First-principles data

Ti3Mo2Cu (P-3m1), on the lattice of Ti3Ni2Cu | r²SCAN | average nearest-neighbor distance ⟨dNN⟩: 2.566 Å | average distance from the Mo site to its 11 nearest neighbors: 2.705 Å
MnCo2Pt5Ni2 (P2/m) | SevenNet-0 (machine-learned potential) | ΔHf: -0.13 eV atom⁻¹